In experiments on CsCl (Fm-3m), the density is 3.23 g/cm³ (halite type, high-temperature phase). At the optB86b-vdW level, B1 cesium chloride shows a calculated density of 3.38 g/cc.

At the DFT (r2SCAN) level, InPt4Sc2Lu in No. 160 shows a calculated density of 13.20 g/cc, a cohesive energy of 5.87 eV/atom and a density of states at the Fermi energy of 0.47 per eV per atom.

At the DFT (r2SCAN) level, Mg3Tm in No. 225 shows a calculated density of 4.22 g/cc, a decomposition energy ΔEd (compound minus competing phases) of 0 meV per atom and a density of states at the Fermi energy of 0.46 per eV per atom.

According to DFT (PBE), SnAlSc6 in No. 187 has a calculated density of 3.85 g/cc, a decomposition energy ΔEd (compound minus competing phases) of 5 meV per atom, a cohesive energy of 4.27 eV/atom and a density of states at the Fermi energy of 1.30 per eV per atom.

According to DFT (r2SCAN), Li2SnN2 in P-3m1 has a calculated density of 5.34 g/cc, a decomposition energy ΔEd (compound minus competing phases) of -64 meV per atom and a cohesive energy of 3.57 eV/atom.

At the DFT (r2SCAN) level, Th2Sb in No. 139 shows a calculated density of 10.55 g/cc, a decomposition energy ΔEd (compound minus competing phases) of -8 meV per atom, a cohesive energy of 5.55 eV/atom and a density of states at the Fermi energy of 0.72 per eV per atom.

At the DFT (r2SCAN) level, ZnRu2Mn6 in No. 139 shows a calculated density of 7.94 g/cc, a cohesive energy of 3.85 eV/atom and a density of states at the Fermi energy of 0.53 per eV per atom.

At the r2SCAN+U level, RuNiLaNaO6 in No. 146 shows a calculated density of 6.01 g/cc and a density of states at the Fermi energy of 0.47 per eV per atom.

At the DFT (r2SCAN) level, CuCsF5 in No. 36 shows a calculated density of 3.95 g/cc, a decomposition energy ΔEd (compound minus competing phases) of 7 meV per atom and a cohesive energy of 3.17 eV/atom.

According to r2SCAN+rVV10, ZnTl2Br4 in No. 134 has a calculated density of 6.15 g/cc, a decomposition energy ΔEd (compound minus competing phases) of 33 meV per atom and a cohesive energy of 2.72 eV/atom.

At the DFT (r2SCAN) level, ScTiO6As in No. 33 shows a calculated density of 4.00 g/cc, a decomposition energy ΔEd (compound minus competing phases) of 98 meV per atom and a cohesive energy of 5.84 eV/atom.

According to r2SCAN+rVV10, Fe2BaSe4 in No. 87 has a calculated density of 5.31 g/cc and a cohesive energy of 4.28 eV/atom.